First-principles data

The K_{i} defect in β-NaFeO2-type MgSiN2 was studied in r2SCAN meta-GGA, where its volume that one added K atom takes up equals 23.2 Å³ and its change of the cell's net moment with one K atom added equals 0.00 μB.